First-principles data

Within DFT-r2SCAN, a Zn atom (bonded to 5 O; 2.26 Å from the defect) at an O vacancy holding one H (charge -1; as H on metal; the missing O was bonded to 1 In, 1 Ga and 2 Zn; nearest metals Ga at 1.2 Å, Ga at 1.7 Å, Ga at 2.8 Å, Zn at 3.0 Å and In at 3.3 Å) in amorphous InGaZnO4 (cooled at 3 K/ps) (remark: not checked against measurements; a learned potential made the glass; it may ionize in a larger cell; metals trap two of the electrons, and in HSE06 such forms are almost never as stable as charge +1; without the cell's charged background, about 0.2 eV higher per unit of positive charge; with the core hole its sign may differ) is found to have an initial-state Zn 1s core-level binding energy shift relative to the Zn average in the defect-free film of 0.09 eV and a Zn 1s binding energy shift in the initial-state approximation, relative to the same atom without the defect of 0.15 eV.